Calculated properties

Q: What does DFT (r2SCAN) give for ZrAgLiF6 in P-31c?
A: The electric field gradient (EFG) V_zz at lithium nuclei is -0.054 ×10²¹ V/m², the asymmetry parameter η of the Li EFG tensor is 0.00, the size of the Li NMR quadrupolar coupling C_Q is 0.053 MHz, the highest pure quadrupole resonance frequency of lithium is 0.026 MHz, the electric field gradient (EFG) V_zz at silver nuclei is -0.155 ×10²¹ V/m² and the asymmetry parameter η of the Ag EFG tensor is 0.00.

Q: What does DFT (r2SCAN) give for Zn10Mg2Y in Fmmm?
A: The hyperbolic window width is 0.00 eV and the mean interband ε″ (800–2500 nm) is 54.